First-principles data

- triclinic Tc$_{2}$Ti$_{15}$Pb$_{2}$Ca$_{13}$O$_{48}$ [P1, triclinic]: r2SCAN density 4.77 g/cm³, cohesive energy 6.32 eV/atom